With DFT (PBEsol), we obtain for PdAgO2 [R-3m] a ΔEf of -0.29 eV/atom.
Calculations on Mo2NbIr [P42/mmc] with optB88-vdW yield a mean density of states in a window of roughly ±0.2 eV centred on EF of 1.247 states/eV per atom.